{"compound": "a 6-atom Mo cluster on bare monoclinic ZrO2(-111)", "system": "unreacted with the surface", "method": "r2SCAN+rVV10", "remark": "this method missed its lab check", "relative energy of the upright or heaped isomer with respect to the flat-lying isomer [eV]": -1.35}
{"compound": "Ag_4 on hydroxylated monoclinic HfO2(-111) (2.3 terminal, 2.3 bridging OH per nm²)", "system": "non-reacted adsorption configuration", "method": "HSE06+D3(BJ)//r2SCAN+rVV10", "remark": "the same calculation in r2SCAN+rVV10 missed its lab check", "relative energy of the upright or heaped isomer with respect to the flat-lying isomer [eV]": 0.35}
{"compound": "Pt_4/RuO2(110) (clean surface)", "system": "non-reacted adsorption configuration", "method": "DFT-PBEsol", "remark": "the same calculation in r2SCAN+rVV10 missed its lab check; the slab's magnetism may be an artefact", "relative energy of the upright or heaped isomer with respect to the flat-lying isomer [eV]": 0.21}
{"compound": "Fe_3/AlN(10-10) (clean surface)", "system": "non-reacted adsorption configuration", "method": "rev-vdW-DF2", "remark": "the same calculation in r2SCAN+rVV10 missed its lab check; the heaped form may be barely stable, or a saddle", "relative energy of the upright or heaped isomer with respect to the flat-lying isomer [eV]": 1.05}
{"compound": "Zn_2/ZrN(100) (clean surface)", "system": "non-reacted adsorption configuration", "method": "DFT-PBEsol", "remark": "the same calculation in r2SCAN+rVV10 missed its lab check; the program warned about an electronic state; the heaped form may be barely stable, or a saddle", "relative energy of the upright or heaped isomer with respect to the flat-lying isomer [eV]": 0.99}
{"compound": "Pt_2 cluster on W(110) with a 1/2 ML (2×1) O overlayer in threefold hollows", "system": "non-reacted adsorption configuration", "method": "RPBE", "remark": "the same calculation in r2SCAN+rVV10 missed its lab check; rests on an intact structure that is metastable against reacting with the surface", "relative energy of the upright or heaped isomer with respect to the flat-lying isomer [eV]": 2.49}
{"compound": "Mg_4 cluster on monolayer MoTe2", "system": "non-reacted adsorption configuration", "method": "r2SCAN+rVV10", "remark": "this method missed its lab check", "relative energy of the upright or heaped isomer with respect to the flat-lying isomer [eV]": 0.00}
{"compound": "a 3-atom Ni cluster on α-cristobalite SiO2(101) with 2.4 OSiMe3 and 2.4 OH per nm²", "system": "unreacted with the surface", "method": "rev-vdW-DF2", "remark": "the same calculation in r2SCAN+rVV10 missed its lab check; an atom lies within the surface; may include a change of the surface itself; rests on an intact structure that is metastable against reacting with the surface", "relative energy of the upright or heaped isomer with respect to the flat-lying isomer [eV]": 0.13}
{"compound": "a 5-atom Zn cluster on Cu(100)", "system": "unreacted with the surface", "method": "r2SCAN+rVV10", "remark": "this method missed its lab check; a larger cell may hold a lower, longer shape", "relative energy of the upright or heaped isomer with respect to the flat-lying isomer [eV]": 0.69}
{"compound": "Ir(111)-supported Pd5 cluster", "system": "non-reacted adsorption configuration", "method": "RPBE", "remark": "the same calculation in r2SCAN+rVV10 missed its lab check", "relative energy of the upright or heaped isomer with respect to the flat-lying isomer [eV]": 0.95}
{"compound": "Mn_6/TaC(100) (clean surface)", "system": "non-reacted adsorption configuration", "method": "DFT-PBEsol", "remark": "the same calculation in r2SCAN+rVV10 missed its lab check", "relative energy of the upright or heaped isomer with respect to the flat-lying isomer [eV]": 0.25}
{"compound": "adsorbed Au 2-mer on clean rutile-type TiO2(110)", "system": "non-reacted adsorption configuration", "method": "rev-vdW-DF2", "remark": "the same calculation in r2SCAN+rVV10 missed its lab check; depends on the slab's thickness", "relative energy of the upright or heaped isomer with respect to the flat-lying isomer [eV]": 0.61}
{"compound": "Au_5 on F-terminated TiN(111), F filling every site of the next N layer", "system": "non-reacted adsorption configuration", "method": "r2SCAN+rVV10", "remark": "this method missed its lab check; a larger cell may hold a lower, longer shape; the heaped form may be barely stable, or a saddle; an idealized termination", "relative energy of the upright or heaped isomer with respect to the flat-lying isomer [eV]": 0.41}
{"compound": "Ti_6 cluster on monolayer MoSe2", "system": "non-reacted adsorption configuration", "method": "HSE06+D3(BJ)//r2SCAN+rVV10", "remark": "the same calculation in r2SCAN+rVV10 missed its lab check; rests on an intact structure that is metastable against reacting with the surface; the program warned about an electronic state", "relative energy of the upright or heaped isomer with respect to the flat-lying isomer [eV]": -0.36}
{"compound": "Rh6 cluster adsorbed on the clean (001) surface of monoclinic WO3", "system": "non-reacted adsorption configuration", "method": "HSE06+D3(BJ)//r2SCAN+rVV10", "remark": "the same calculation in r2SCAN+rVV10 missed its lab check; may include a change of the surface itself; the program warned about an electronic state; the flat form isn't level", "relative energy of the upright or heaped isomer with respect to the flat-lying isomer [eV]": -2.30}
{"compound": "Au6 adsorbed on single-layer 1T-PtSe2", "system": "non-reacted adsorption configuration", "method": "HSE06+D3(BJ)//r2SCAN+rVV10", "remark": "the same calculation in r2SCAN+rVV10 missed its lab check; the flat form isn't level", "relative energy of the upright or heaped isomer with respect to the flat-lying isomer [eV]": 0.02}
{"compound": "Co(0001)-supported Re6 cluster", "system": "non-reacted adsorption configuration", "method": "r2SCAN+rVV10", "remark": "this method missed its lab check; a larger cell may hold a lower, longer shape", "relative energy of the upright or heaped isomer with respect to the flat-lying isomer [eV]": 0.23}
{"compound": "a 2-atom Co cluster on bare α-MoO3(010)", "system": "unreacted with the surface", "method": "r2SCAN+rVV10", "remark": "this method missed its lab check; may include a change of the surface itself; an atom lies within the surface; the flat form isn't level", "relative energy of the upright or heaped isomer with respect to the flat-lying isomer [eV]": -0.06}
{"compound": "Zn_4/GaN(10-10) (clean surface)", "system": "non-reacted adsorption configuration", "method": "DFT-PBEsol", "remark": "the same calculation in r2SCAN+rVV10 missed its lab check", "relative energy of the upright or heaped isomer with respect to the flat-lying isomer [eV]": 0.77}
{"compound": "Zn_4 on clean Si(100)-p(2×2) with buckled dimers", "system": "non-reacted adsorption configuration", "method": "DFT-PBEsol", "remark": "the same calculation in r2SCAN+rVV10 missed its lab check", "relative energy of the upright or heaped isomer with respect to the flat-lying isomer [eV]": 0.47}
{"compound": "supported Ni_6 cluster on NH2- and NH-covered β-Si3N4(10-10) (4.5 and 4.5 per nm², respectively)", "system": "non-reacted adsorption configuration", "method": "r2SCAN+rVV10", "remark": "this method missed its lab check; an atom lies within the surface; the flat form isn't level", "relative energy of the upright or heaped isomer with respect to the flat-lying isomer [eV]": -1.09}
{"compound": "a 3-atom Re cluster on bare β-Mo2N(001)", "system": "unreacted with the surface", "method": "RPBE", "remark": "the same calculation in r2SCAN+rVV10 missed its lab check; rests on an intact structure that is metastable against reacting with the surface; the heaped form may be barely stable, or a saddle", "relative energy of the upright or heaped isomer with respect to the flat-lying isomer [eV]": 1.16}
{"compound": "a 5-atom Sb cluster on monolayer 1T-HfS2", "system": "unreacted with the surface", "method": "DFT-PBEsol", "remark": "the same calculation in r2SCAN+rVV10 missed its lab check", "relative energy of the upright or heaped isomer with respect to the flat-lying isomer [eV]": -1.56}
{"compound": "Sb_6 cluster on the clean wurtzite ZnO(10-10) surface", "system": "non-reacted adsorption configuration", "method": "DFT-PBEsol", "remark": "the same calculation in r2SCAN+rVV10 missed its lab check; a larger cell may hold a lower, longer shape; the flat form isn't level", "relative energy of the upright or heaped isomer with respect to the flat-lying isomer [eV]": -0.03}
{"compound": "a 5-atom Fe cluster on bare WC(0001), ending in W", "system": "unreacted with the surface", "method": "RPBE", "remark": "the same calculation in r2SCAN+rVV10 missed its lab check", "relative energy of the upright or heaped isomer with respect to the flat-lying isomer [eV]": 1.15}
{"compound": "a 5-atom Fe cluster on a free monolayer of MoS2, with one top S in 16 missing", "system": "unreacted with the surface", "method": "DFT-PBEsol", "remark": "the same calculation in r2SCAN+rVV10 missed its lab check; the flat form isn't level", "relative energy of the upright or heaped isomer with respect to the flat-lying isomer [eV]": -1.13}
{"compound": "a 5-atom In cluster on bare cubic TaN(100), distorted", "system": "unreacted with the surface", "method": "r2SCAN+rVV10", "remark": "this method missed its lab check; the slab's magnetism may be an artefact; a soft, vacancy-free slab, unlike the real crystal", "relative energy of the upright or heaped isomer with respect to the flat-lying isomer [eV]": 0.38}
{"compound": "Au6 adsorbed on single-layer 1T-SnS2", "system": "non-reacted adsorption configuration", "method": "DFT-PBEsol", "remark": "the same calculation in r2SCAN+rVV10 missed its lab check", "relative energy of the upright or heaped isomer with respect to the flat-lying isomer [eV]": -0.16}
{"compound": "Zn_6 cluster on monolayer WS2", "system": "non-reacted adsorption configuration", "method": "r2SCAN+rVV10", "remark": "this method missed its lab check; a larger cell may hold a lower, longer shape", "relative energy of the upright or heaped isomer with respect to the flat-lying isomer [eV]": 0.24}
{"compound": "Pd_4/NiAl(110) (clean surface)", "system": "non-reacted adsorption configuration", "method": "r2SCAN+rVV10", "remark": "this method missed its lab check; a larger cell may hold a lower, longer shape", "relative energy of the upright or heaped isomer with respect to the flat-lying isomer [eV]": 1.72}
{"compound": "a 3-atom Mn cluster on bare MgO(100)", "system": "unreacted with the surface", "method": "r2SCAN+rVV10", "remark": "this method missed its lab check", "relative energy of the upright or heaped isomer with respect to the flat-lying isomer [eV]": 0.22}
{"compound": "a 5-atom Zn cluster on bare tetragonal W2N(001), of the β-Mo2N type", "system": "unreacted with the surface", "method": "RPBE", "remark": "the same calculation in r2SCAN+rVV10 missed its lab check; the surface is metastable, as it has a lower form", "relative energy of the upright or heaped isomer with respect to the flat-lying isomer [eV]": 1.08}